Computed values

compound; symmetry; system; method; remark; volume [Å³ per atom]
ordered CdS0.75Se0.25; R3m; -; PET-OMAD-S (machine-learned potential); -; 25.5
LiScPb2O6; R3; +0.8% uniaxial strain along [11-20]; r2SCAN meta-GGA; -; 12.6
ZrTiPd; P4/nmm; -1.6% biaxial strain in the (001) plane; MACE-MPA-0 (machine-learned potential); -; 18.0
LuScO2S; P4mm; -; DFT (PBEsol); -; 16.2
In3BSbAs3; Amm2; -; DFT (PBEsol); -; 25.5
SnVAsO6; P312; -; r2SCAN meta-GGA; not the ground state; 10.4
CaZnAl; P-62m; -; HSE06 hybrid DFT; -; 21.8
LiTiNO; Pmmn; -; SevenNet-l3i5+D3(BJ) (machine-learned potential); -; 8.9